We ran WC on MgSiAs$_{2}$ (space group R$\bar{3}$m, no. 166) ((0001) plane strained biaxially by +3%, remaining dimensions unchanged) and found that its DOS near E$_{F}$ (about ±0.2 eV) is 0.483 states/eV per atom and its average Fermi velocity is 5.813 10⁵ m/s.